1. amorphous SiO$_{2}$ surface with an OH density of 4.1 nm⁻², HfI4 adsorbed on a full inhibitor layer of bis(dimethylamino)dimethylsilane (bound by SiMe2(NMe2)2 + H* → SiC4H12N* + C2H7N; 2.1 per nm²), less one molecule per cell,, surface cell area 1.45 nm², p = 10 Pa: transition-state theory on HSE06-D3(BJ)//r2SCAN+rVV10 (remark: not checked against measurements; one patch of a glass that a learned potential made; the reference layer relaxed to a lower form; the slab has a lower form; with estimated vibrations) log10 of the equilibrium fractional coverage by the intact molecule, ignoring reactions (250 °C) -3.2